Simulation summary

Zr4AlCd (P-6m2) was studied in PET-OMAD-S (machine-learned potential), where its stiffness matrix element C44 equals 37.31 GPa, its Poisson's ratio ν_H in the Hill approximation equals 0.323, its longitudinal sound speed in the polycrystalline material equals 4.687 km s⁻¹, its transverse acoustic velocity v_T in polycrystalline form equals 2.395 km s⁻¹ and its θ_D from the mean sound velocity equals 291.1 K.

Zn8S5Se3 (P3m1) (+1% biaxial strain in the (0001) plane) was studied in PBEsol, where its mean atomic volume equals 20.7 Å³/atom.

α-Mg3Bi2 (P-3m1) was studied in r2SCAN, where its lowest optical phonon frequency at Γ (imaginary shown as negative) equals 57.02 cm⁻¹.

Within rev-vdW-DF2, ordered W0.5Mo0.5O3 (P21/m, No. 11) is found to have an E_form of -2.15 eV/atom.